{"formula": "Sr3TeO6", "sg": "P-1", "xc": "HSE", "net magnetic moment μ [μ_B/atom]": 0.00}
{"formula": "Ir2TiAl(1 1 1) surface", "sg": "P4/mmm", "case": "sites: 2", "xc": "RPA, on RPBE's structures", "CO adsorption energy (RPA) [eV]": -1.33}